{"compound": "Ca2AlVO5", "space_group": "Cm", "method": "r2SCAN+U", "total magnetic moment per atom [μB per atom]": 0.00}